formula & space group & method & result \\
\hline
MgCu4Zn8 & I4/m & r2SCAN & interband ε2 (0.5 eV) 48; interband ε2 (0.75 eV) 19; interband ε2 (1 eV) 13; interband ε2 (1.25 eV) 14; interband ε2 (1.5 eV) 18; interband ε2 (2 eV) 27 \\
monoclinic Li$_2$AgUSe$_4$ & P2/m, no. 10 & r2SCAN & resistivity times mean free path along worst axis 92.5 ×10⁻¹⁶ Ω m² \\